First-principles data

1. clean Cu(100) single-crystal surface, ordered monolayer of the phosphonic acid C12H11O3P (R-PO(OH)2 → RPO3H* + ½ H2, R = biphenyl-4-yl), 2-molecule cell, 5.26 molecules/nm²: BEEF-vdW on rev-vdW-DF2 geometries (remark: this kind of calculation missed its lab check; such changes were mostly too negative; a proton has passed between the heads, so the equation gives their average form) change in work function on coating -1.49 eV
2. adsorbate-free anatase TiO2(101), ordered monolayer of the phosphonic acid C10H6F17O3P (R-PO(OH)2 → RPO3H* + H*, R = 1H,1H,2H,2H-perfluorodecyl, H* on a surface anion), 2-molecule cell, 2.07 molecules/nm²: rev-vdW-DF2 (remark: this kind of calculation missed its lab check; such changes were mostly too negative) change in work function on coating (the step in the vacuum level, with no band bending) 0.03 eV
3. α-cristobalite SiO2(101) with 4.9 single silanols per nm², ordered monolayer of the aminosilane C14H16F17NSi (O-H* + R-SiMe2(NMe2) → O-SiMe2R* + HNMe2, R = 1H,1H,2H,2H-perfluorodecyl), 2.45 molecules per nm², 2 per cell: BEEF-vdW on rev-vdW-DF2 geometries (remark: this kind of calculation missed its lab check; such changes were mostly too negative) change in work function on coating (the step in the vacuum level, with no band bending) -0.07 eV
4. bare m-HfO2(001) surface, ordered monolayer of the thiol C4H10S (R-SH → RS* + H*, R = butyl, H* on a surface anion), 2-molecule cell, 2.53 molecules/nm²: rev-vdW-DF2 (remark: this kind of calculation missed its lab check; such changes were mostly too negative) change in work function on coating (the step in the vacuum level, with no band bending) -1.04 eV
5. bare Cu2O(111), ordered monolayer of the carboxylic acid C7H6O2 (R-COOH → RCOO* + H*, R = phenyl, H* on a surface anion), 3.23 molecules per nm², 1 per cell: optB88-vdW on rev-vdW-DF2 geometries (remark: this kind of calculation missed its lab check; such changes were mostly too negative; a non-stoichiometric surface may be more stable; protons moved, so the layer isn't quite the equation's product; includes a rearrangement of the surface) change in work function on coating (the step in the vacuum level, with no band bending) -1.81 eV
6. bare α-Al2O3(0001) slab, ordered monolayer of the thiol C8H18S (R-SH → RS* + H*, R = octyl, H* on a surface anion), 1-molecule cell, 5.11 molecules/nm²: rev-vdW-DF2 (remark: this kind of calculation missed its lab check; such changes were mostly too negative) change in work function on coating (the step in the vacuum level, with no band bending) 0.70 eV
7. clean Ag(111) single-crystal surface, ordered monolayer of the thiol C6H6S (R-SH → RS* + ½ H2, R = phenyl), 2-molecule cell, 4.63 molecules/nm²: optB88-vdW on rev-vdW-DF2 geometries (remark: this kind of calculation missed its lab check; without the metal adatoms that real thiolates bind; such changes were mostly too negative; noisy by about 0.05 eV) change in work function on coating -0.76 eV
8. bare Ta(110), ordered monolayer of the thiol C10H5F17S (R-SH → RS* + ½ H2, R = 1H,1H,2H,2H-perfluorodecyl), 2.61 molecules per nm², 1 per cell: rev-vdW-DF2 (remark: this kind of calculation missed its lab check; such changes were mostly too negative) change in work function on coating -0.76 eV
9. bare wurtzite ZnO(10-10), ordered monolayer of the thiol C12H26S (R-SH → RS* + H*, R = dodecyl, H* on a surface anion), 2.98 molecules per nm², 1 per cell: optB88-vdW on rev-vdW-DF2 geometries (remark: this kind of calculation missed its lab check; such changes were mostly too negative) change in work function on coating (the step in the vacuum level, with no band bending) -1.18 eV
10. bare Mo(110), ordered monolayer of the carboxylic acid C11H5F17O2 (R-COOH → RCOO* + ½ H2, R = 1H,1H,2H,2H-perfluorodecyl), 2.38 molecules per nm², 1 per cell: BEEF-vdW on rev-vdW-DF2 geometries (remark: this kind of calculation missed its lab check; such changes were mostly too negative; a carboxylate has bent over, and binds through its carbon too) change in work function on coating 0.67 eV
11. clean Co(0001) single-crystal surface, ordered monolayer of the alkyne C6H10 (R-C≡CH → RCC* + ½ H2, R = butyl), 1-molecule cell, 4.76 molecules/nm²: rev-vdW-DF2 (remark: this kind of calculation missed its lab check; such changes were mostly too negative) change in work function on coating -1.37 eV
12. clean Ni(111) single-crystal surface, ordered monolayer of the thiol C4H10S (R-SH → RS* + ½ H2, R = butyl), 1-molecule cell, 3.85 molecules/nm²: BEEF-vdW on rev-vdW-DF2 geometries (remark: this kind of calculation missed its lab check; such changes were mostly too negative) change in work function on coating -1.74 eV
13. bare monoclinic ZrO2(-111), ordered monolayer of the amine C4H11N (R-NH2 → RNH2*, R = butyl), 4.51 molecules per nm², 2 per cell: r2SCAN+rVV10 on rev-vdW-DF2 geometries (remark: this kind of calculation missed its lab check; such changes were mostly too negative) change in work function on coating (the step in the vacuum level, with no band bending) -2.51 eV
14. bare monoclinic WO3(001), ordered monolayer of the carboxylic acid C7H6O2 (R-COOH → RCOO* + H*, R = phenyl, H* on a surface anion), 1.84 molecules per nm², 1 per cell: BEEF-vdW on rev-vdW-DF2 geometries (remark: this kind of calculation missed its lab check; such changes were mostly too negative; protons moved, so the layer isn't quite the equation's product) change in work function on coating (the step in the vacuum level, with no band bending) -1.75 eV
15. bare TiN(100), ordered monolayer of the thiol C12H26S (R-SH → RS* + ½ H2, R = dodecyl), 3.74 molecules per nm², 1 per cell: optB88-vdW on rev-vdW-DF2 geometries (remark: this kind of calculation missed its lab check; such changes were mostly too negative; noisy by about 0.05 eV) change in work function on coating 0.92 eV
16. clean Ru(0001) single-crystal surface, ordered monolayer of the carboxylic acid C5H10O2 (R-COOH → RCOO* + ½ H2, R = butyl), 1-molecule cell, 5.29 molecules/nm²: optB88-vdW on rev-vdW-DF2 geometries (remark: this kind of calculation missed its lab check; such changes were mostly too negative; noisy by about 0.05 eV) change in work function on coating -1.80 eV